Task: estimate the r²SCAN result for a neutral native Ge interstitial in CaLaAuGe (space group F-43m, No. 216) (32-atom cell).
Answer: density of states within about 0.4 eV of the Fermi energy 0.329 states/eV per atom

Q: What does HSE06 give for Gd at the Cd position in zinc-blende cadmium(II) sulfide (space group F-43m, No. 216) (1 in 16) (remark: doubtful)?
A: The net spin magnetization integrated over the cell is 6.25 Bohr magnetons and the maximum site-projected spin moment is 7.018 Bohr magnetons.

Task: estimate the LDA result for a sheet of Hf2SnSe6 (space group P-31m) (2 layers).
Answer: VBM depth below vacuum 5.97 eV

Task: estimate the PET-MAD-S 1.6 (machine-learned potential) result for Ta4Mo5 (space group I4/mmm).
Answer: ΔE_f -0.10 eV/atom

Q: What does PBEsol give for a (010)-oriented slab of CaMg2Cu2 (about 9 Å thick (on the ordered crystal's own axes), with In for the outermost Mg) (remark: doubtful)?
A: The density of states within about 0.2 eV of the Fermi energy is 0.690 states/eV per atom.

Q: What does optB88-vdW give for the (110) surface of InHBr (space group C2/m) (12.7 Å film) (remark: doubtful: the cells may differ in a second way, such as a distortion that only some of them made, so their differences needn't come from the stated change)?
A: The theoretical direct gap E_g,dir is 2.400 eV.

Task: estimate the HSE06 result for a (101)-oriented surface of Sc2HfRu3 (space group P4/mmm, No. 123) (9.1 Å film) (remark: doubtful: it includes the strain energy of another functional's geometry).
Answer: surface energy γ 2.50 J m⁻²

Task: estimate the HSE06 result for CsTl2NbTeSe3 (space group Cm).
Answer: theoretical band gap 2.24 eV

Q: What does HSE06 give for a (001)-oriented surface of NaAlSe2 (space group C2/m, No. 12) (5.6 Å film)?
A: The conduction band minimum below the vacuum level is 3.49 eV.

Q: What does r2SCAN+rVV10 give for P at the Se position (next to 1 Mn and 2 Pt) in a sheet of MnPt2Se6 (1 in 18)?
A: The net spin magnetization integrated over the cell is 10 Bohr magnetons and the maximum site-projected spin moment is 3.359 Bohr magnetons.

Q: What does r²SCAN give for a (100)-oriented surface of RuGeSi (space group P4/nmm, No. 129) (10.2 Å film)?
A: The WF is 4.86 eV.

Task: estimate the r²SCAN result for a neutral La vacancy (site 1 of 2) in La3PSe2 (space group Immm, No. 71) (30-atom cell).
Answer: average nearest-neighbor outward relaxation at the defect site 0.088 Å and displacement d_max of the most displaced host atom 0.170 Å

Task: estimate the LDA result for Cs2K2NiO4 (space group Cm, No. 8).
Answer: density of states within about 0.4 eV of the Fermi energy 0.646 states/eV per atom, spin polarization near the Fermi level -81.03 % and maximum site-projected spin moment 0.862 Bohr magnetons

Q: What does PBEsol give for a (100)-oriented slab of FePt2Ni (about 9 Å thick, with Mn for the outermost Fe)?
A: The mean nearest-neighbour distance is 2.572 Å, the distance between the outermost atomic planes is 7.500 Å and the distance from a substituted site to the nearest host atom in the film is 2.628 Å.

Task: estimate the r²SCAN result for Cd substituting for Ag (next to 4 Ag and 8 Al) in Ag3Al5 (space group P-4m2) (1 in 12).
Answer: density of states within about 0.4 eV of the Fermi energy 0.351 states/eV per atom

Q: What does r2SCAN+SOC give for Ti at the Hf position (next to 3 C and 3 N) in Hf3Zr2C2N3 (space group C2/m, No. 12) (1 in 9)?
A: The density of states within about 0.4 eV of the Fermi energy is 0.225 states/eV per atom.